Calculated properties

Ag2Cu3 (I4/mmm)
functional: r2SCAN+SOC
computed band-gap energy: 0.00 eV

HfCoGe (Pnma), (001) surface, 10.7 Å film
functional: vdW-DF-C09
computed band-gap energy: 0.00 eV

ordered Ta0.8Nb0.2Ir (101) surface (P4/mmm), t_film = 11.3 Å
functional: HSE06
computed band-gap energy: 0.00 eV

CaBa2S3 (100) surface (Immm), t_film = 6.4 Å
functional: HSE06
computed band-gap energy: 2.05 eV